First-principles data

r2SCAN+rVV10 run on Ca₃LaNi₂ (space group C2/m) finished: 5d orbital population per La atom (occupied states) = 2.7, EF-referenced center of mass of the occupied La 5d partial DOS = -1.52 eV, 4f orbital population per La atom (occupied states) = 0.2, EF-referenced center of mass of the occupied La 4f partial DOS = -1.51 eV, 3d orbital population per Ni atom (occupied states) = 9.0, EF-referenced center of mass of the occupied Ni 3d partial DOS = -1.78 eV
r2SCAN run on La₂Pd₂Cu (space group Immm) finished: 3d orbital population per Cu atom (occupied states) = 9.7, EF-referenced center of mass of the occupied Cu 3d partial DOS = -2.68 eV
r2SCAN+rVV10 run on AgHg₃As₂Cl₃ (space group C2/c) finished: 4d orbital population per Ag atom (occupied states) = 9.9, centroid of the occupied Ag 4d PDOS (E_VBM = 0) = -1.84 eV, 5d orbital population per Hg atom (occupied states) = 9.9, centroid of the occupied Hg 5d PDOS (E_VBM = 0) = -6.13 eV, 4s orbital population per As atom (occupied states) = 1.7, centroid of the occupied As 4s PDOS (E_VBM = 0) = -10.87 eV
r2SCAN run on Sc₆Cu₅In (space group Cmmm) finished: 5p orbital population per In atom (occupied states) = 3.0, EF-referenced center of mass of the occupied In 5p partial DOS = -2.31 eV
r2SCAN run on La₂Ir₃GaAl₄ (space group P4̄m2) finished: 5d orbital population per La atom (occupied states) = 2.1, EF-referenced center of mass of the occupied La 5d partial DOS = -2.74 eV, 4f orbital population per La atom (occupied states) = 0.2, EF-referenced center of mass of the occupied La 4f partial DOS = -1.90 eV, 5d orbital population per Ir atom (occupied states) = 8.2, EF-referenced center of mass of the occupied Ir 5d partial DOS = -2.72 eV
r2SCAN run on La₂Ir₅Cu₅ (space group Pmmm) finished: 5d orbital population per La atom (occupied states) = 2.2, EF-referenced center of mass of the occupied La 5d partial DOS = -3.16 eV, 4f orbital population per La atom (occupied states) = 0.2, EF-referenced center of mass of the occupied La 4f partial DOS = -1.99 eV, 5d orbital population per Ir atom (occupied states) = 8.1, EF-referenced center of mass of the occupied Ir 5d partial DOS = -2.81 eV
r2SCAN run on Y₂OSeF₂ (space group P6₃/m) finished: 2p orbital population per F atom (occupied states) = 5.6, centroid of the occupied F 2p PDOS (E_VBM = 0) = -5.63 eV
r2SCAN run on SrLaCu₄ (space group Pmmm) finished: 5d orbital population per La atom (occupied states) = 2.4, EF-referenced center of mass of the occupied La 5d partial DOS = -2.31 eV, 4f orbital population per La atom (occupied states) = 0.2, EF-referenced center of mass of the occupied La 4f partial DOS = -1.94 eV, 3d orbital population per Cu atom (occupied states) = 9.8, EF-referenced center of mass of the occupied Cu 3d partial DOS = -3.10 eV
r2SCAN run on YPt₉Al₂ (space group P4/mmm) finished: 4d orbital population per Y atom (occupied states) = 2.2, EF-referenced center of mass of the occupied Y 4d partial DOS = -3.38 eV, 5d orbital population per Pt atom (occupied states) = 9.0, EF-referenced center of mass of the occupied Pt 5d partial DOS = -3.42 eV, 3p orbital population per Al atom (occupied states) = 2.1, EF-referenced center of mass of the occupied Al 3p partial DOS = -5.02 eV
r2SCAN run on Sc₃ZnGa₃ (space group C2/m) finished: 4p orbital population per Ga atom (occupied states) = 2.8, EF-referenced center of mass of the occupied Ga 4p partial DOS = -2.43 eV
r2SCAN run on AuSb(PO₄)₂ (space group C2/m) finished: 5d orbital population per Au atom (occupied states) = 9.6, centroid of the occupied Au 5d PDOS (E_VBM = 0) = -0.79 eV, 5s orbital population per Sb atom (occupied states) = 0.7, centroid of the occupied Sb 5s PDOS (E_VBM = 0) = -12.00 eV, 5p orbital population per Sb atom (occupied states) = 1.1, centroid of the occupied Sb 5p PDOS (E_VBM = 0) = -8.60 eV
r2SCAN run on La₃Pd₂CuAl₃ (space group P6̄2m) finished: 5d orbital population per La atom (occupied states) = 2.2, EF-referenced center of mass of the occupied La 5d partial DOS = -2.28 eV, 4f orbital population per La atom (occupied states) = 0.2, EF-referenced center of mass of the occupied La 4f partial DOS = -1.81 eV, 4d orbital population per Pd atom (occupied states) = 9.2, EF-referenced center of mass of the occupied Pd 4d partial DOS = -3.47 eV
r2SCAN run on Pd₄Au₃Sn (space group I4/mmm) finished: 5p orbital population per Sn atom (occupied states) = 2.5, EF-referenced center of mass of the occupied Sn 5p partial DOS = -4.48 eV
r2SCAN run on Zr₂NiZn₁₆ (space group R3m) finished: 4d orbital population per Zr atom (occupied states) = 3.8, EF-referenced center of mass of the occupied Zr 4d partial DOS = -1.86 eV, 3d orbital population per Ni atom (occupied states) = 9.1, EF-referenced center of mass of the occupied Ni 3d partial DOS = -1.57 eV, 3d orbital population per Zn atom (occupied states) = 10, EF-referenced center of mass of the occupied Zn 3d partial DOS = -7.85 eV
r2SCAN run on Y₅Ru₃Ga₂ (space group I2₁3) finished: 4d orbital population per Y atom (occupied states) = 2.0, EF-referenced center of mass of the occupied Y 4d partial DOS = -1.89 eV, 4d orbital population per Ru atom (occupied states) = 7.6, EF-referenced center of mass of the occupied Ru 4d partial DOS = -1.88 eV, 4s orbital population per Ga atom (occupied states) = 1.2, EF-referenced center of mass of the occupied Ga 4s partial DOS = -6.75 eV
r2SCAN run on LiMgPtSb (space group F-43m) finished: 5d orbital population per Pt atom (occupied states) = 9.3, EF-referenced center of mass of the occupied Pt 5d partial DOS = -4.45 eV, 5s orbital population per Sb atom (occupied states) = 1.7, EF-referenced center of mass of the occupied Sb 5s partial DOS = -11.06 eV, 5p orbital population per Sb atom (occupied states) = 4.2, EF-referenced center of mass of the occupied Sb 5p partial DOS = -4.76 eV
r2SCAN run on Ba₄Zn₂Si₂₁ (space group Ama2) finished: 5p orbital population per Ba atom (occupied states) = 6.0, EF-referenced center of mass of the occupied Ba 5p partial DOS = -14.68 eV, 3d orbital population per Zn atom (occupied states) = 9.9, EF-referenced center of mass of the occupied Zn 3d partial DOS = -8.02 eV, 3p orbital population per Si atom (occupied states) = 3.0, EF-referenced center of mass of the occupied Si 3p partial DOS = -4.41 eV
r2SCAN run on La3Rh2Zn4 (space group C2/m) finished: 5d orbital population per La atom (occupied states) = 2.5, EF-referenced center of mass of the occupied La 5d partial DOS = -2.19 eV, 4f orbital population per La atom (occupied states) = 0.2, EF-referenced center of mass of the occupied La 4f partial DOS = -1.66 eV, 4d orbital population per Rh atom (occupied states) = 8.5, EF-referenced center of mass of the occupied Rh 4d partial DOS = -2.26 eV
r2SCAN run on YTaFe (space group P4/nmm) finished: 4d orbital population per Y atom (occupied states) = 2.1, EF-referenced center of mass of the occupied Y 4d partial DOS = -1.66 eV, 5d orbital population per Ta atom (occupied states) = 4.1, EF-referenced center of mass of the occupied Ta 5d partial DOS = -2.09 eV, 3d orbital population per Fe atom (occupied states) = 6.9, EF-referenced center of mass of the occupied Fe 3d partial DOS = -1.86 eV
r2SCAN+U+rVV10 run on C12H16I3KMnO15 (space group P1) finished: 2p orbital population per C atom (occupied states) = 2.2, centroid of the occupied C 2p PDOS (E_VBM = 0) = -6.75 eV, 2p orbital population per O atom (occupied states) = 4.6, centroid of the occupied O 2p PDOS (E_VBM = 0) = -4.90 eV, 5p orbital population per I atom (occupied states) = 5.2, centroid of the occupied I 5p PDOS (E_VBM = 0) = -1.51 eV
r2SCAN run on AlTaO4 (space group Cmmm) finished: 3p orbital population per Al atom (occupied states) = 0.6, centroid of the occupied Al 3p PDOS (E_VBM = 0) = -4.30 eV, 5d orbital population per Ta atom (occupied states) = 2.3, centroid of the occupied Ta 5d PDOS (E_VBM = 0) = -4.54 eV, 2p orbital population per O atom (occupied states) = 5.0, centroid of the occupied O 2p PDOS (E_VBM = 0) = -3.07 eV
r2SCAN+U run on CaZnNiF6 (space group P42nm) finished: 3d orbital population per Zn atom (occupied states) = 10, centroid of the occupied Zn 3d PDOS (E_VBM = 0) = -3.00 eV, 3d orbital population per Ni atom (occupied states) = 8.1, centroid of the occupied Ni 3d PDOS (E_VBM = 0) = -1.40 eV, 2p orbital population per F atom (occupied states) = 5.8, centroid of the occupied F 2p PDOS (E_VBM = 0) = -2.62 eV
r2SCAN+rVV10 run on KAgZnCl₄ (space group P2₁/m) finished: 3p orbital population per Cl atom (occupied states) = 5.7, centroid of the occupied Cl 3p PDOS (E_VBM = 0) = -2.20 eV
r2SCAN run on ScVCo₂Sb₂ (space group Pmn2₁) finished: 3d orbital population per Sc atom (occupied states) = 2.0, centroid of the occupied Sc 3d PDOS (E_VBM = 0) = -1.84 eV, 3d orbital population per V atom (occupied states) = 3.9, centroid of the occupied V 3d PDOS (E_VBM = 0) = -1.68 eV, 3d orbital population per Co atom (occupied states) = 8.1, centroid of the occupied Co 3d PDOS (E_VBM = 0) = -1.51 eV